According to HSE06, RhLuLiSb (space group F-43m, #216) (remark: without LO-TO splitting) has a top zone-centre optical mode of 348 cm^-1.